## 4H-SiC (space group P6₃mc, #186), Coᵢ migration, path: the lowest for long-range travel within one plane, charge +1
DFT (r2SCAN) results
remark: the supercell may bias an open shell's anisotropy; not checked against measurements
slope of migration energy vs. tensile biaxial strain in the (001) plane: -90 meV/%
(∂Em/∂ε)_min over orientations, uniaxial stress along [100], tension positive: -93 meV/%
highest change in migration barrier per unit tensile strain over all orientations, uniaxial stress along [100]: 20 meV/%

## ZrHfO₄ (space group Pc, #7), Crᵢ migration, an ordered alloy, path: the lowest for long-range travel along one line, charge 0
DFT (r2SCAN) results
remark: a change of spin could lower the barrier; a rival form or path lies close; the supercell may bias an open shell's anisotropy; not checked against measurements
slope of migration energy vs. tensile biaxial strain in the (001) plane: -190 meV/%
dE_m/dε (uniaxial stress ∥ [100], tensile ε > 0): -110 meV/%

## ferroelectric orthorhombic HfO₂, Feᵢ migration, path: the lowest for long-range travel along one line, charge 0
DFT (r2SCAN) results
remark: the supercell may bias an open shell's anisotropy; not checked against measurements
slope of migration energy vs. tensile biaxial strain in the (001) plane: -71 meV/%
dE_m/dε (uniaxial stress ∥ [100], tensile ε > 0): -55 meV/%

## AlN, Wᵢ migration, path: the lowest for long-range travel within one plane, charge +2
DFT (PBEsol) results
remark: the supercell may bias an open shell's anisotropy; not checked against measurements
slope of migration energy vs. tensile biaxial strain in the (001) plane: -63 meV/%
(∂Em/∂ε)_min over orientations, uniaxial stress along [100], tension positive: -74 meV/%
highest change in migration barrier per unit tensile strain over all orientations, uniaxial stress along [100]: 65 meV/%